Calculated properties

dissociation of adsorbed AlO into adsorbed Al and O on Mo(110) | RPBE//rev-vdW-DF2 (remark: this method puts whole depositions too far uphill) | ΔE_rxn (species adsorbed separately): -0.35 eV
bare Ru(0001), reaction [C6H17N2Si]* + TiCl4 → Cl* + [C6H17N2Si]TiCl3* at a full inhibitor layer of bis(dimethylamino)dimethylsilane (bound by SiMe2(NMe2)2 → SiC6H17N2* + ½ H2; 1.9 per nm²), 1.57 nm² cell | r2SCAN+rVV10 (remark: not checked against measurements) | reaction energy before product desorption, relative to the separated reactants: -1.05 eV
amorphous SiO2 surface with an OH density of 4.1 nm⁻², reaction [C5H15N2Si]* + Ru(tmm)(CO)3 → [C5H15N2Si]Ru(tmm)(CO)2* + CO (Ru(tmm)(CO)3 = tricarbonyl(trimethylenemethane)ruthenium) at a full inhibitor layer of tris(dimethylamino)(methyl)silane (bound by SiMe(NMe2)3 + H* → SiC5H15N2* + C2H7N; 1.4 per nm²), less one molecule per cell,, 1.45 nm² supercell | optB88-vdW//r2SCAN+rVV10 (remark: not checked against measurements; one patch of a glass that a learned potential made; the slab has a lower form) | reaction energy before product desorption, relative to the separated reactants: 0.56 eV | ΔE, separated reactants → separated products: 0.91 eV
the reaction AlH(CH3)2* + RuF5* → AlH(CH3)2F* + RuF4* on Al-terminated RuAl(100) | r2SCAN+rVV10//rev-vdW-DF2 (remark: this method puts whole depositions too far uphill) | ΔE_rxn (species adsorbed separately): -2.22 eV
dissociation of adsorbed NO into adsorbed N and O on Rh(211) | RPBE//rev-vdW-DF2 (remark: not checked against measurements) | ΔE_rxn (species adsorbed separately): -0.77 eV
decomposition of adsorbed C2H6 to adsorbed C2H5 and adsorbed H on the silicon-terminated (10-11) face of hexagonal MoSi2 | optB88-vdW//rev-vdW-DF2 (remark: not checked against measurements) | ΔE_rxn (species adsorbed separately): -0.26 eV